We ran PBEsol on a free-standing 1.78 nm thick (0001) film of cobalt [P6_3/mmc] (9 atomic layers, 300 K, current along [11-20]) (remark: not checked against measurements) and found that its ballistic electrical conductance per unit width with a rigid -0.2 eV shift of the Fermi level is 26.2 G₀/nm, its ballistic electrical conductance per unit width with a rigid -0.1 eV shift of the Fermi level is 26.2 G₀/nm, its ballistic electrical conductance per unit width with a rigid +0.1 eV shift of the Fermi level is 27.7 G₀/nm and its ballistic electrical conductance per unit width with a rigid +0.2 eV shift of the Fermi level is 28.6 G₀/nm. When the gas-phase dissociative electron attachment e⁻ + HfI(NMe2)3 → Hf(NMe2)3⁻ + I is calculated with PBE0-D3(BJ)//ωB97X-D3(BJ) (remark: not checked against measurements), the 0 K thermochemical threshold energy is 4.16 eV. When the reaction RuO3(OH)* + H2 → RuHO3* + H2O on hydroxylated monoclinic ZrO2(-111), with 4.5 bridging OH per nm², carrying the product of O-H* + RuO4 → O-RuO3(OH)* (1.33 nm² cell) is calculated with r2SCAN+rVV10 (remark: not checked against measurements), the ETS − EIS, with the adsorbed state as initial state (IS) is 1.19 eV, the ETS − E(separated reactants) is 1.09 eV, the ΔE, separated reactants → adsorbed products is 0.17 eV, the E(separated products) − E(separated reactants) is 1.10 eV, the energy of the separated products relative to the separated reactants, with surface annealing is 0.38 eV and the by-product desorption energy is 0.93 eV. We ran PBEsol on the step along [001] on the (110) surface of molybdenum disilicide (C11b structure, unreconstructed, one layer high, from the vicinal (530) surface with terraces 9.0 Å wide, for the Mo atom with 6 neighbours within 3.13 Å) and found that its z − z_bulk (z along the outward normal of the vicinal surface) is -0.14 Å, its mean bond strain with respect to the bulk crystal is -3.4 % and its mean energy of the filled d states (EF set to zero) is -2.16 eV. When cubic nickel diarsenide (r2SCAN structure) is calculated with r²SCAN, the ρ₀λ figure of merit in the constant-mean-free-path approximation is 36.1 ×10⁻¹⁶ Ω m². We ran HSE06 ΔSCF on r2SCAN+rVV10 geometries on an N atom (in C3H8N; bonded to 2 C, and to Si of the surface) of reacted Zr(NEtMe)4 (split into C9H24N3Zr (on O and Si) and C3H8N (on Si)) on surface of dried amorphous SiO2, with exposed Si atoms under strain and 1.4 free OH per square nanometre (coverage 0.69 per nm²) (remark: its lab check passed, but had no case like this; one small patch, and a learned potential made the glass; the surface is metastable, as it has a lower form; other products may be lower) and found that its N 1s XPS binding energy referred to the vacuum level of the surface before adsorption and calibrated to a single measured peak is 403.30 eV. When Si-terminated PtSi(011) slab (axes b < a < c) carrying adsorbed CH2NH is calculated with RPBE//rev-vdW-DF2 (remark: the same calculation in rev-vdW-DF2 missed its lab check on binding energies), the harmonic Gibbs free energy of adsorption at 10 Pa and 200 °C is -0.17 eV, the harmonic Gibbs free energy of adsorption at 10 Pa and 300 °C is 0.09 eV and the harmonic Gibbs free energy of adsorption at 10 Pa and 400 °C is 0.35 eV. When Si on Y's site in cubic Y2O3 [Ia-3] (in its lowest form at each charge) is calculated with DD-r2SCAN (remark: not checked against measurements), the lowest principal elastic dipole moment at charge +1 and EF = Ev (positive sign: defect expands the lattice) is -14.3 eV, the P2 (principal elastic dipole components ordered P1 ≤ P2 ≤ P3, positive = expansive), q = +1, EF = E_VBM is -13.6 eV and the maximum eigenvalue of the elastic dipole tensor Pij for q = +1 and EF = E_VBM (positive = expansive) is -8.7 eV. We ran r2SCAN+rVV10 on a gain peak (mostly the Si-H stretch of SiH bonded to three Si) in the infrared difference spectrum (after less before, reacting groups only, field normal to the surface, 20 cm-1 line width) of the step SiH2Cl2(g) → SiH2Cl* + Cl* (at two bonded surface atoms (bare Ge and bare Ge)) on otherwise H-terminated Si(110) (1.3 nm² cell) (remark: not checked against measurements; this method's intensities are noisy on Si and Ge, and weak ones by twofold or more; the product may have lower forms) and found that its IR intensity gain per cell, expressed as a single line of equal peak height is 11 km/mol. When an O atom (bonded to 2 In and 1 Ga; 3.77 Å from the defect) at interstitial H (charge -1; as a hydroxyl; nearest metals Ga at 2.4 Å, In at 2.5 Å, In at 2.6 Å, Zn at 2.7 Å and In at 3.0 Å) in amorphous mixed oxide of indium, gallium and zinc in the atomic proportions 2:1:1 is calculated with r²SCAN (remark: not checked against measurements; a learned potential made the glass; it may ionize in a larger cell; metals trap two of the electrons, and in HSE06 such forms are almost never as stable as charge +1; without the cell's charged background, about 0.2 eV higher per unit of positive charge; with the core hole its sign may differ), the initial-state contribution to the O 1s binding energy shift from the average over O atoms in the defect-free film is -0.27 eV and the initial-state chemical shift of the O 1s XPS binding energy from the same atom's defect-free value is -0.11 eV. We ran r2SCAN with semicore states on an O atom (bonded to 1 In and 2 Ga at 1.84 to 2.41 Å) in amorphous mixed oxide of indium, gallium and zinc in the atomic proportions 2:3:1 (defect-free, quenched sample 2) (remark: such values missed their lab check; a learned potential made the glass) and found that its ¹⁷O C_Q is 4.13 MHz. We ran PBE0-D3(BJ) on gaseous SiCl3F and found that its dipole moment μ is 0.56 D, its HOMO energy level is -9.64 eV, its theoretical HOMO-LUMO gap is 8.96 eV, its zero-point energy, E_ZPE is 22.6 kJ mol⁻¹ and its standard absolute entropy, 298 K is 332 J/(mol K). When e + FeI2(CO) → I + FeI(CO)+ + 2e (dissociative ionization, gas phase) is calculated with CCSD(T)//ωB97X-D3(BJ) (remark: not checked against measurements; includes a large, rough spin-orbit shift), the 0 K thermochemical threshold energy is 10.29 eV. We ran HSE06 on r2SCAN geometries on Al-substituted SiGe (F-43m, Ge-site dopant fraction 6.25%, dopant concentration 1.5×10²¹ cm⁻³) (ordered alloy, periodic array of neutral dopants, at the undoped r2SCAN lattice, no spin-orbit coupling) (remark: this method missed its lab check) and found that its theoretical doping-induced change in the separation of the host-like conduction and valence band edges is -0.096 eV. When an O atom (bonded to 2 In, 1 Ga and 1 Zn; 3.25 Å from the defect) at an O vacancy holding two H (charge +2; as one H on metal and a hydroxyl; the missing O was bonded to 2 In and 1 Ga; nearest metals Ga at 1.8 Å, In at 2.1 Å, In at 3.0 Å, Ga at 3.7 Å and Ga at 3.7 Å) in amorphous InGaZnO4 is calculated with r²SCAN (remark: such values missed their lab check; a learned potential made the glass), the ¹⁷O C_Q is -3.72 MHz and the η (EFG) is 0.77. We ran RPBE ΔSCF on r2SCAN+rVV10 geometries on an S atom (bonded to C, and to Ru and Al of the surface) of intact adsorbed COS on bare, unpassivated (110) RuAl (coverage 1.00 per nm²) (remark: its lab check passed, but had no case like this; at best metastable, as a reacted form is lower) and found that its S 2p3/2 BE (vs. EF, one-point calibration to experiment) is 161.74 eV. We ran PBEsol on the fcc Cu(111) / L12 Zr3Al(111) junction (listed from the bottom up, matched at 19:3 surface cells, strained by up to 1.4%, each crystal's close-packed rows turned from the last one's by 7°) (remark: the same calculation in r2SCAN missed its lab check; an idealized interface) and found that its Wa for Zr3Al over Cu is 3.31 J/m2. When non-crystalline In-Zn oxide with In and Zn in a 1:1 molar ratio is calculated with r²SCAN (remark: a learned potential made the glass), the fraction of zinc atoms in 3-fold coordination is 0 %, the fraction of zinc atoms in 4-fold coordination is 85 %, the fraction of zinc atoms in 5-fold coordination is 14 % and the fraction of zinc atoms in 6-fold coordination is 0 %. When an In atom (bonded to 6 O; 3.98 Å from the defect) at an O vacancy (charge 0; the missing O was bonded to 1 In, 1 Ga and 2 Zn; nearest metals Zn at 1.5 Å, Ga at 1.7 Å, In at 1.9 Å, Zn at 2.6 Å and Zn at 3.6 Å) in amorphous mixed oxide of indium, gallium and zinc in the atomic proportions 2:1:2 is calculated with r²SCAN (remark: such values missed their lab check, which had only other elements; a learned potential made the glass), the C_Q(¹¹⁵In) is 270 MHz and the η (EFG) is 0.52. When an isolated system of one neutral niobium atom and one neutral antimony atom (lowest electronic state found, relative to the separate atoms) is calculated with scalar-relativistic ωB97M-V (remark: not checked against measurements), the energy relative to the separated atoms at R = 0.35 Å is 8269.1 eV, the energy relative to the separated atoms at R = 0.4 Å is 5669.8 eV, the energy relative to the separated atoms at R = 0.45 Å is 4054.3 eV, the energy relative to the separated atoms at R = 0.5 Å is 3008.6 eV, the energy relative to the separated atoms at R = 0.6 Å is 1735.9 eV and the energy relative to the separated atoms at R = 0.7 Å is 1016.2 eV. When an In atom (bonded to 5 O; 2.84 Å from the defect) at interstitial H (charge -1; as a hydroxyl; nearest metals In at 2.6 Å, In at 2.7 Å, In at 2.7 Å, In at 2.8 Å and In at 2.9 Å) in amorphous In2O3 (a-In2O3) is calculated with LAK on r2SCAN geometries (remark: such values missed their lab check, which had only other elements; a learned potential made the glass; it may ionize in a larger cell; metals trap two of the electrons, and in HSE06 such forms are almost never as stable as charge +1), the C_Q(¹¹⁵In) is 164 MHz. We ran PBE0-D3(BJ)//ωB97X-D3(BJ) on the gas-phase ion-pair formation e⁻ + InMe2Ph → InMePh⁺ + CH3⁻ + e⁻ (remark: not checked against measurements) and found that its 0 K thermochemical threshold energy is 8.46 eV. We ran B3LYP-D4/C-PCM on TS2 of aqueous Si-N scission by OH⁻ (silicon nitride modeled as the cluster Si(OH)3-NH2) (1 further explicit water, etchant at 1 mol/L, associative path; at this point: H transfer) and found that its Si–N distance to the leaving group is 1.899 Å and its magnitude of the imaginary wavenumber is 1021 cm⁻¹. We ran optB88-vdW//rev-vdW-DF2 on the reaction Al(C2H5)2(hfac)* → Al(C2H5)(hfac)* + C2H5* on Al-terminated θ-CuAl2(001) (hfac: hexafluoroacetylacetonate) (remark: the same calculation in rev-vdW-DF2 missed its lab check; the barrier may be too low, as DFT didn't follow the whole path) and found that its forward activation barrier from the adsorbed reactant is 0.52 eV and its ETS relative to the gas-phase reactant is -2.30 eV.